Calculated properties

DFT-PBE run on Na4Br3Cl (Pm-3m) (remark: doubtful: it includes the strain energy of another functional's geometry) finished: enthalpy of mixing ΔH_mix from the Fm-3m end members NaCl and NaBr = 8.360 meV atom⁻¹